Calculated properties

r2SCAN gives N segregant at the coincidence interface between Ir(111) and β-Si3N4(0001) (one solute atom per 1.60 nm², matched at 25:3 surface cells, rotated by 30°, Si3N4 strained by 3.2% and 3.2%) (remark: not checked against measurements; an idealized interface, with no sites tried inside the Si3N4) a free-surface segregation energy from an interstitial site in bulk Ir (negative if bound) (solute on the Ir fracture surface) of -3.04 eV.

HSE06 at r2SCAN's lattice predicts that a pair made of a H interstitial and Si incorporated on the Zr sublattice in monoclinic ZrO2 [P21/c] (charge +1, C1 symmetry, local vibrational mode: the 3rd highest of 6, mainly a stretch of O-Si) (remark: its lab check passed, but had no case like this) has a harmonic wavenumber of 953 cm-1.

HSE06 on r2SCAN+rVV10 geometries predicts that a freestanding (110)-oriented tetragonal Hf0.5Zr0.5O2 (P42/nmc) thin film with a thickness of 6 cation layers (indexed on a 3.6 × 3.6 × 5.2 Å cell, Hf and Zr in alternate planes, with 2 H2O taken up on each face per 26 Å² cell) (remark: not checked against measurements) has an energy of the crystal that it was cut from relative to the bulk monoclinic (P21/c) phase of 124.8 meV per cation.

ωB97X-D3(BJ) predicts that the gas-phase protolysis SiCl4 + (CH3)3CNH2 → SiCl3NHC(CH3)3 + HCl has a reaction entropy at 298 K and 1 bar of -11.9 J/(mol K) and a zero-point contribution to the reaction enthalpy of -11.2 kJ/mol.

r2SCAN ΔSCF predicts that a metal with a share of the trapped electrons at interstitial H (charge -1; with two electrons trapped on metals) in amorphous oxide of In and Zn in the atomic ratio 5:1 (remark: not checked against measurements; a learned potential made the glass; without the cell's charged background, about 0.2 eV higher per unit of positive charge; most sites may ionize in a larger cell; most sites include a lasting rearrangement of the glass; most sites are probably less stable than at charge +1) has a core-level In 3d binding-energy shift (relative to its element's mean in the defect-free film, mean over 13 sites where that is In) of -0.37 eV, a core-level In 3d binding-energy shift (relative to its element's mean in the defect-free film, lowest of 13 sites where that is In) of -0.69 eV, a core-level In 3d binding-energy shift (relative to its element's mean in the defect-free film, highest of 13 sites where that is In) of -0.08 eV, a core-level In 3d binding-energy shift (relative to its element's mean in the defect-free film, mean over the 4 sites where it's bonded to 3 O) of -0.31 eV, a core-level In 3d binding-energy shift (relative to its element's mean in the defect-free film, mean over the 3 sites where it's bonded to 4 O) of -0.49 eV and a core-level In 3d binding-energy shift (relative to its element's mean in the defect-free film, mean over the 6 sites where it's bonded to 5 O) of -0.35 eV.

r2SCAN gives Ni diffusing by the vacancy mechanism in Mo [Im-3m] (on Mo's site, paired with a vacancy of Mo) (remark: this method missed its lab check on differences between solutes) an activation energy of diffusion with equilibrium vacancies of 4.04 eV and an activation energy of diffusion at a fixed vacancy concentration of 0.93 eV.

optB88-vdW//rev-vdW-DF2 gives HCl adsorbed on Ni-terminated δ-Ni2Si(100) (axes b < a < c) (remark: the same calculation in rev-vdW-DF2 missed its lab check; some starts fell apart, so it may be short-lived) an adsorption energy (negative if bound) of -0.49 eV.

rev-vdW-DF2//r2SCAN+rVV10 predicts that the reaction Co* + 2 Cl* + 2 CH3OH(g) → Co vacancy + Co(OCH3)2(g) + 2 HCl(g) at a top Co atom (originally bonded to 5 Cl) on (10-14) surface of CoCl2 (1.49 nm² cell) (remark: r2SCAN+rVV10 missed its lab check on which materials etch) has an overall reaction energy per atom removed of 3.33 eV.